{"compound": "rhombohedral YGaO3", "space_group": "R3c, no. 161", "method": "MACE-MPA-0 (machine-learned potential)", "bulk modulus B [GPa]": 122}
{"compound": "orthorhombic FePtNi2", "space_group": "Imma, no. 74", "system": "(110) facet, t_film = 8.5 Å", "method": "BLYP", "work function [eV]": 4.71}
{"compound": "trigonal Ga2AlP3", "space_group": "P3m1, no. 156", "system": "neutral antisite aluminum on the gallium sublattice (AlGa) (site 3 of 4), supercell size: 48 atoms, reference: pure elements", "method": "SevenNet-l3i5+D3(BJ) (machine-learned potential)", "defect formation energy [eV]": -0.39}
{"compound": "monoclinic VSnS4", "space_group": "P2/m, no. 10", "system": "sheet, 1-layer slab", "method": "vdW-DF-cx", "cleavage energy [J m-2]": 0.45}
{"compound": "TaVH", "space_group": "Cm", "system": "Nb substituting for Ta (3-fold site), 25% Nb", "method": "PBEsol", "DOS within ~0.4 eV of EF [states/eV per atom]": 0.623}
{"compound": "trigonal PtZnSi2", "space_group": "P-3m1, no. 164", "method": "PBEsol", "DOS within ~0.4 eV of EF [states/eV per atom]": 0.374}
{"compound": "monoclinic Hf4PtS8Se2", "space_group": "Cm, no. 8", "system": "sheet, 2-layer slab", "method": "r2SCAN+D3(BJ)-ATM", "remark": "doubtful", "ionization potential [eV]": 6.13}
{"compound": "cubic Ca4Cl5F3", "space_group": "P-43m, no. 215", "method": "PBEsol", "remark": "doubtful", "directional harmonic mean hole mass ⟨1/mh*⟩⁻¹ [m0]": 0.990}
{"compound": "chalcopyrite copper gallium diselenide", "system": "magnesium substitutional on copper (MgCu), 25% Mg-doped", "method": "r2SCAN", "computed largest spacing between adjacent energy levels near the Fermi level [eV]": 0.435, "computed HOMO-LUMO energy gap ΔEHL [eV]": 0.000, "experiment": "undoped CuGaSe2 (chalcopyrite, I-42d): band gap = 1.68 eV"}
{"compound": "orthorhombic Cd3BeS2Se2", "space_group": "Cmm2, no. 35", "method": "r2SCAN", "computed largest spacing between adjacent energy levels near the Fermi level [eV]": 1.764, "computed HOMO-LUMO energy gap ΔEHL [eV]": 1.764}
{"compound": "tetragonal BaSrNb2O6", "space_group": "I4/mmm, no. 139", "method": "PBEsol", "DOS within ~0.4 eV of EF [states/eV per atom]": 0.239}
{"compound": "YLuO3", "space_group": "P3m1", "system": "(11-20) surface, 3.6 Å film", "method": "PBE", "ionization potential [eV]": 4.72}
{"compound": "cubic V3Cr", "space_group": "Fm-3m, no. 225", "method": "r2SCAN", "unit-cell parameter a [Å]": 5.877}
{"compound": "rhombohedral GaAlP2", "space_group": "R3m, no. 160", "system": "neutral vacant phosphorus site (VP) (next to 1 Al and 3 Ga), periodic cell with 28 atoms", "method": "r2SCAN", "remark": "doubtful", "M_tot per cell [μ_B]": 1}
{"compound": "SnGe3", "space_group": "R3m", "system": "(11-20) surface, 4.2 Å film, hydrogen-capped", "method": "r2SCAN+D3(BJ)-ATM", "computed smallest direct gap [eV]": 2.159}
{"compound": "orthorhombic Ge7Si", "space_group": "Pmm2, no. 25", "system": "neutral vacant germanium site (VGe) (site 4 of 5), +3% biaxial strain in the (100) plane (cubic {110}), 32-atom supercell, Si-rich conditions", "method": "PBE", "remark": "doubtful: it includes the strain energy of another functional's geometry", "defect formation energy [eV]": 2.81}